Crystal, Symmetry, System, Functional, Average volume per atom [Å^3/atom]
NiPt3Te4, Fmmm, +2% biaxial strain in the (001) plane, MACE-MPA-0 (machine-learned potential), 26.8